DFT results

one Se atom on free-standing monolayer h-BN with a four-atom hole (one N and its three neighbours) whose 6 rim atoms are replaced by O | transition-state theory on rev-vdW-DF2 on r²SCAN+rVV10 geometries (remark: not checked against measurements; the atom probably desorbs more easily than it passes; rough, by a factor of ten or more; no tunnelling) | log10 of the rate of crossing the barrier through the sheet in s⁻¹ (from where it lands, 25 °C): -10.8 | log10 of the rate of crossing the barrier through the sheet in s⁻¹ (from where it lands, 400 °C): 1.4
one O2 molecule on free-standing graphene containing a divacancy with 4 O atoms substituted at its rim | transition-state theory on HSE06-D3(BJ) on r²SCAN+rVV10 geometries (remark: not checked against measurements; rough, by a factor of ten or more; no tunnelling) | log10 of the rate of crossing the barrier through the sheet in s⁻¹ (per opening, from the gas at 1 bar, 25 °C): -65.5 | log10 of the rate of crossing the barrier through the sheet in s⁻¹ (per opening, from the gas at 1 bar, 400 °C): -26.7
single H atom on free-standing monolayer 1H-WSe2 with two Se vacancies, one per face, as close together as possible | transition-state theory on RPBE-D3(0) on r²SCAN+rVV10 geometries (remark: not checked against measurements; only between two bound sites, not for getting free; rough, by a factor of ten or more; no tunnelling) | log10 of the rate of crossing the barrier through the sheet in s⁻¹ (from where it lands, 25 °C): 2.9 | log10 of the rate of crossing the barrier through the sheet in s⁻¹ (from where it lands, 400 °C): 8.6